## ordered AlP0.75As0.25 (Pmm2)
DFT-LDA results
remark: without LO-TO splitting
highest phonon wavenumber at q = 0 (without LO–TO splitting): 439 cm-1

## HgZn3S4 (P3m1)
DFT (PBE) results
remark: without LO-TO splitting
highest phonon wavenumber at q = 0 (without LO–TO splitting): 321 cm-1